First-principles data

At the DD-r²SCAN level, Mo on Al's site in wurtzite AlN in P63mc (net spin 1 μB at charge +2 and 2 μB at charge +1) (remark: such values missed their lab check) shows an E(q = +2, R_eq of q = +1) − E(q = +2, R_eq of q = +2) of 0.80 eV, a dimensionless Huang–Rhys coupling constant S for the defect relaxing in charge state +2 from its charge +1 geometry of 10, a ħΩ (charge +2, +2/+1 configuration coordinate) of 69 meV, an E(q = +1, R_eq of q = +2) − E(q = +1, R_eq of q = +1) of 0.81 eV, a dimensionless Huang–Rhys coupling constant S for the defect relaxing in charge state +1 from its charge +2 geometry of 11 and a ħΩ (charge +1, +2/+1 configuration coordinate) of 67 meV.
At the DD-r²SCAN level, potassium on the gallium site in monoclinic gallium oxide (Ga site in a shell of 4 O, mean radius 1.84 Å, charge states +2 and +1 with net moments of 4 μB and 3 μB respectively, the +1 state being metastable) (remark: the same atoms are lower as another defect; the spin is unsure; such values missed their lab check) shows an E(q = +2, R_eq of q = +1) − E(q = +2, R_eq of q = +2) of 1.24 eV, a dimensionless Huang–Rhys coupling constant S for the defect relaxing in charge state +2 from its charge +1 geometry of 31, a ħΩ (charge +2, +2/+1 configuration coordinate) of 34 meV, an E(q = +1, R_eq of q = +2) − E(q = +1, R_eq of q = +1) of 1.36 eV, a dimensionless Huang–Rhys coupling constant S for the defect relaxing in charge state +1 from its charge +2 geometry of 32 and a ħΩ (charge +1, +2/+1 configuration coordinate) of 37 meV.
According to r²SCAN, Ru on Ge's site in rutile GeO2 in P42/mnm (net spin 2 μB at charge 0 and 1 μB at charge -1) (remark: such values missed their lab check) has an E(q = 0, R_eq of q = -1) − E(q = 0, R_eq of q = 0) of 0.68 eV, a dimensionless Huang–Rhys coupling constant S for the defect relaxing in charge state 0 from its charge -1 geometry of 8.6, a ħΩ (charge 0, 0/-1 configuration coordinate) of 71 meV, an E(q = -1, R_eq of q = 0) − E(q = -1, R_eq of q = -1) of 0.68 eV, a dimensionless Huang–Rhys coupling constant S for the defect relaxing in charge state -1 from its charge 0 geometry of 8.5 and a ħΩ (charge -1, 0/-1 configuration coordinate) of 71 meV.
According to HISS, the carbon-fluorine pair (C_{Si}–F_{i}) in α-quartz silica in P3_221, trigonal (total magnetization (μB): 0 for q = +1, 1 for q = 0) (remark: the same atoms are lower as another defect; a lower electronic state was found; it has rearranged away from the named sites; such values missed their lab check) has an E(q = +1, R_eq of q = 0) − E(q = +1, R_eq of q = +1) of 4.90 eV and an E(q = 0, R_eq of q = +1) − E(q = 0, R_eq of q = 0) of 4.45 eV.
At the HISS level, the carbon-silicon pair (C_{O}–Si_{Hf}) in monoclinic hafnium oxide (O site in a shell of 4 Hf, mean radius 2.20 Å, charge states +2 and +1 with net moments of 0 μB and 1 μB respectively, the +2 state being metastable) (remark: it has rearranged away from the named sites; one charge is never the lowest (negative U); such values missed their lab check) shows an E(q = +2, R_eq of q = +1) − E(q = +2, R_eq of q = +2) of 1.36 eV, a dimensionless Huang–Rhys coupling constant S for the defect relaxing in charge state +2 from its charge +1 geometry of 34, a ħΩ (charge +2, +2/+1 configuration coordinate) of 35 meV, an E(q = +1, R_eq of q = +2) − E(q = +1, R_eq of q = +1) of 1.34 eV, a dimensionless Huang–Rhys coupling constant S for the defect relaxing in charge state +1 from its charge +2 geometry of 35 and a ħΩ (charge +1, +2/+1 configuration coordinate) of 33 meV.
At the r²SCAN+rVV10 with HSE06 band edges level, a nitrogen interstitial in antimonselite (antimony selenide) (remark: a lower state may be missing; unreliable, as a larger cell changes the relaxation energy greatly) shows a d_FC (electron capture, initial charge state +3) of 0.16 eV and an average phonon energy ⟨ħω⟩ for electron trapping at a defect of charge +3 of 19 meV.
According to r²SCAN, C on Si's site next to interstitial Cr in diamond cubic Si in Fd-3m (net spin 5 μB at charge +1 and 4 μB at charge 0, in a metastable form at charge +1) (remark: the pair isn't bound at some charges; from an extrapolated curve; such values missed their lab check) has an E(q = +1, R_eq of q = 0) − E(q = +1, R_eq of q = +1) of 0.40 eV and a dimensionless Huang–Rhys coupling constant S for the defect relaxing in charge state +1 from its charge 0 geometry of 17.
According to HISS, carbon on the oxygen site in corundum (alumina) (total magnetization (μB): 2 for q = 0, 1 for q = -1) (remark: such values missed their lab check) has an E(q = 0, R_eq of q = -1) − E(q = 0, R_eq of q = 0) of 1.53 eV, a dimensionless Huang–Rhys coupling constant S for the defect relaxing in charge state 0 from its charge -1 geometry of 22, a ħΩ (charge 0, 0/-1 configuration coordinate) of 63 meV, an E(q = -1, R_eq of q = 0) − E(q = -1, R_eq of q = -1) of 1.56 eV, a dimensionless Huang–Rhys coupling constant S for the defect relaxing in charge state -1 from its charge 0 geometry of 21 and a ħΩ (charge -1, 0/-1 configuration coordinate) of 65 meV.
According to r²SCAN, gold on the silicon site in 3C-silicon carbide (total magnetization (μB): 3 for q = 0, 2 for q = -1) (remark: the spin is unsure; such values missed their lab check) has an E(q = 0, R_eq of q = -1) − E(q = 0, R_eq of q = 0) of 0.23 eV, a dimensionless Huang–Rhys coupling constant S for the defect relaxing in charge state 0 from its charge -1 geometry of 4.9, a ħΩ (charge 0, 0/-1 configuration coordinate) of 36 meV, an E(q = -1, R_eq of q = 0) − E(q = -1, R_eq of q = -1) of 0.23 eV, a dimensionless Huang–Rhys coupling constant S for the defect relaxing in charge state -1 from its charge 0 geometry of 4.6 and a ħΩ (charge -1, 0/-1 configuration coordinate) of 37 meV.
At the r²SCAN level, a phosphorus-site vacancy in 3C-gallium phosphide (total magnetization (μB): 0 for q = -1, 1 for q = -2) (remark: one charge is never the lowest (negative U); such values missed their lab check) shows an E(q = -1, R_eq of q = -2) − E(q = -1, R_eq of q = -1) of 0.32 eV, a dimensionless Huang–Rhys coupling constant S for the defect relaxing in charge state -1 from its charge -2 geometry of 21, a ħΩ (charge -1, -1/-2 configuration coordinate) of 14 meV, an E(q = -2, R_eq of q = -1) − E(q = -2, R_eq of q = -2) of 0.23 eV, a dimensionless Huang–Rhys coupling constant S for the defect relaxing in charge state -2 from its charge -1 geometry of 16 and a ħΩ (charge -2, -1/-2 configuration coordinate) of 13 meV.
At the DD-r²SCAN level, technetium on the indium site in bixbyite indium oxide in Ia-3, cubic (In site type: 6 × O at mean 2.19 Å, spin polarization 1 μB at q = +3 and 2 μB at q = +2) (remark: such values missed their lab check) shows an E(q = +3, R_eq of q = +2) − E(q = +3, R_eq of q = +3) of 0.99 eV, a dimensionless Huang–Rhys coupling constant S for the defect relaxing in charge state +3 from its charge +2 geometry of 24, a ħΩ (charge +3, +3/+2 configuration coordinate) of 37 meV, an E(q = +2, R_eq of q = +3) − E(q = +2, R_eq of q = +2) of 1.09 eV, a dimensionless Huang–Rhys coupling constant S for the defect relaxing in charge state +2 from its charge +3 geometry of 28 and a ħΩ (charge +2, +3/+2 configuration coordinate) of 35 meV.
According to DD-r²SCAN, the phosphorus-fluorine pair (P_{N}–F_{i}) in wurtzite gallium nitride in P6_3mc, hexagonal (total magnetization (μB): 0 for q = +1, 1 for q = 0) (remark: one charge is never the lowest (negative U); such values missed their lab check) has an E(q = +1, R_eq of q = 0) − E(q = +1, R_eq of q = +1) of 1.65 eV and an E(q = 0, R_eq of q = +1) − E(q = 0, R_eq of q = 0) of 2.16 eV.
At the HSE06 level, carbon on the boron site in c-boron nitride (total magnetization (μB): 0 for q = +1, 1 for q = 0) (remark: one charge is never the lowest (negative U); such values missed their lab check) shows an E(q = +1, R_eq of q = 0) − E(q = +1, R_eq of q = +1) of 2.08 eV, a dimensionless Huang–Rhys coupling constant S for the defect relaxing in charge state +1 from its charge 0 geometry of 19, a ħΩ (charge +1, +1/0 configuration coordinate) of 108 meV, a ħΩ (charge 0, +1/0 configuration coordinate) of 81 meV and a FWHM at 0 K of the luminescence from hole capture by a centre of charge 0 of 0.79 eV.
At the HSE06 level, a nitrogen interstitial in ZB gallium arsenide (total magnetization (μB): 1 for q = 0, 0 for q = -1) (remark: such values missed their lab check) shows an E(q = 0, R_eq of q = -1) − E(q = 0, R_eq of q = 0) of 0.38 eV, a dimensionless Huang–Rhys coupling constant S for the defect relaxing in charge state 0 from its charge -1 geometry of 40, a ħΩ (charge 0, 0/-1 configuration coordinate) of 9 meV, an E(q = -1, R_eq of q = 0) − E(q = -1, R_eq of q = -1) of 0.45 eV, a dimensionless Huang–Rhys coupling constant S for the defect relaxing in charge state -1 from its charge 0 geometry of 27 and a ħΩ (charge -1, 0/-1 configuration coordinate) of 17 meV.
According to DD-r²SCAN, the oxygen-oxygen pair (O_{i}–O_{i}) in beta-silicon nitride (total spin moment of 0 μB in the 0 charge state and 1 μB in the -1 charge state, with a metastable structure in the 0 charge state) (remark: such values missed their lab check) has an E(q = 0, R_eq of q = -1) − E(q = 0, R_eq of q = 0) of 1.29 eV, a dimensionless Huang–Rhys coupling constant S for the defect relaxing in charge state 0 from its charge -1 geometry of 24, a ħΩ (charge 0, 0/-1 configuration coordinate) of 49 meV, an E(q = -1, R_eq of q = 0) − E(q = -1, R_eq of q = -1) of 1.22 eV, a dimensionless Huang–Rhys coupling constant S for the defect relaxing in charge state -1 from its charge 0 geometry of 23 and a ħΩ (charge -1, 0/-1 configuration coordinate) of 48 meV.
At the HSE06 level, technetium on the zirconium site in monoclinic zirconia (total magnetization (μB): 1 for q = +2, 2 for q = +1) (remark: such values missed their lab check) shows an E(q = +2, R_eq of q = +1) − E(q = +2, R_eq of q = +2) of 0.94 eV, a dimensionless Huang–Rhys coupling constant S for the defect relaxing in charge state +2 from its charge +1 geometry of 21, a ħΩ (charge +2, +2/+1 configuration coordinate) of 37 meV, an E(q = +1, R_eq of q = +2) − E(q = +1, R_eq of q = +1) of 1.03 eV, a dimensionless Huang–Rhys coupling constant S for the defect relaxing in charge state +1 from its charge +2 geometry of 24 and a ħΩ (charge +1, +2/+1 configuration coordinate) of 36 meV.